| compound | case | theory | remark | effective coordination number (ECN) in cation layer 7, counting from the face with higher E_vac | effective coordination number (ECN) in cation layer 8, counting from the face with higher E_vac | effective coordination number (ECN) in cation layer 9, counting from the face with higher E_vac | effective coordination number (ECN) in cation layer 10, counting from the face with higher E_vac |
|---|---|---|---|---|---|---|---|
| free-standing (001)-cut membrane of rutile-structured TiO2 (P42/mnm) comprising 10 cationic layers | 2×2 supercell, 8 HF adsorbed on each surface per 84 Å² cell | r2SCAN+rVV10 | not checked against measurements; sensitive to the arrangement of H | 6.0 | 5.9 | 5.8 | 5.3 |